With r2SCAN meta-GGA, we obtain for Pb8Se3STe4 in I4/mmm a hole mass (harmonic mean over directions) of 0.113 m_e. Calculations on Zr3Si3N8 in Pm with DFT (PBEsol) (remark: doubtful) yield a hole mass (harmonic mean over directions) of 1.466 m_e. Calculations on BiSbSe2I2 in Pmc21 with r2SCAN+rVV10 (remark: doubtful) yield a hole mass (harmonic mean over directions) of 0.651 m_e. Calculations on Ge4S2SeTe in Cm with DFT (PBE) (remark: doubtful: the gap is so narrow that the bands may be inverted) yield a hole mass (harmonic mean over directions) of 0.069 m_e.